When the band of the Si-O stretch of OH bonded to Si (the lower in wavenumber of 2 such; 2 modes per cell) at the reacting site after the step O-H* + Si(nPr)(OMe)3 → O-Si(OMe)3* + C3H8 on amorphous SiO2 with 4.1 OH per nm² (1.5 nm² cell) is calculated with DFT (PBEsol) (remark: not checked against measurements; one small patch, and a learned potential made the glass; the product may have lower forms), the IR band intensity per simulation cell (electric field along the surface normal) is 42 km/mol.
We ran rev-vdW-DF2 on the band of the skeletal bend at N bonded to two C, Hf and Si (mixed with the skeletal bend at Si bonded to two C, N and O; one mode per cell) at the reacting site after the step SiMe2(NMe2)2 → SiMe2(NMe2)* + NMe2* on bare (1̄11) surface of monoclinic HfO₂ (supercell cross-section 1.3 nm²) (remark: not checked against measurements; the product may have lower forms) and found that its IR band intensity per simulation cell (electric field along the surface normal) is 3.1 km/mol.
When the band of the Si-H stretch of SiH2 bonded to two O (the higher in wavenumber of 2 such; one mode per cell) at the reacting site after the step O-H* + O-SiH2(NEt2)* → (O)2SiH2* + HNEt2 (earlier: SiH2(NEt2)2 binds at O-H and loses NEt2 as HNEt2) on amorphous InGaZnO₄ slab bearing 6.9 OH per square nanometer of surface (supercell cross-section 1.2 nm²) is calculated with DFT (PBEsol) (remark: not checked against measurements; one small patch, and a learned potential made the glass; the product may have lower forms; rough, from few k-points), the per-cell infrared absorption intensity summed over x and y in the surface plane is 4.3 km/mol.
When the band of the Si-N stretch of NH2 bonded to Si (2 modes per cell) at the reacting site after the step N-H* + Si(nPr)Cl3 → N-Si(nPr)Cl2* + HCl on β-Si3N4(0001) with 6.0 NH2 and 6.0 NH per nm² (1.5 nm² cell) is calculated with DFT (PBEsol) (remark: not checked against measurements; the product may have lower forms; rough, from few k-points), the per-cell infrared absorption intensity summed over x and y in the surface plane is 260 km/mol.
When the band of the antisymmetric C-H stretch of CH3 bonded to Si (6 modes per cell) at the reacting site after the step Si-H* + SiMe3(NMe2) → Si-SiMe3* + HNMe2 on (111) face of silicon with one hydrogen atom chemisorbed on each outermost atom (supercell cross-section 1.2 nm²) is calculated with r²SCAN+rVV10 (remark: not checked against measurements; the product may have lower forms), the IR band intensity per simulation cell (electric field along the surface normal) is 14 km/mol.
We ran r²SCAN+rVV10 on the band of the O-H stretch of hydrogen-bonded OH bonded to three Al (one mode per cell) at the reacting site after the step O-SiMe3* + Al2Me6 → O-Al2Me5* + SiMe4 (earlier: SiMe3(NMe2) binds at O-H and loses NMe2 as HNMe2) on hydroxylated α-Al₂O₃(0001) surface with 15.3 bridging OH groups per nm² (supercell cross-section 1.4 nm²) (remark: not checked against measurements; the product may have lower forms) and found that its IR band intensity per simulation cell (electric field along the surface normal) is 3.0 km/mol.
When the band of the N-H stretch of NH bonded to C and two Mo (one mode per cell) at the reacting site after the step aniline → NHPh* + H* (aniline dissociates at a bond to H) on Mo(110) with no preadsorbed species (supercell cross-section 1.1 nm²) is calculated with rev-vdW-DF2 (remark: not checked against measurements; the product may have lower forms), the IR band intensity per simulation cell (electric field along the surface normal) is 0.3 km/mol.
We ran rev-vdW-DF2 on the band of the C-O stretch of CO bonded to W (mixed with the C-O stretch of CO bonded to Ru; the lower in wavenumber of 2 such; one mode per cell) at the reacting site after the step W(CO)5* → W(CO)4* + CO* (earlier: W(CO)6 dissociates at its bond to CO) on Ru(0001) with no preadsorbed species (supercell cross-section 1.0 nm²) (remark: not checked against measurements; the product may have lower forms) and found that its IR band intensity per simulation cell (electric field along the surface normal) is 53 km/mol.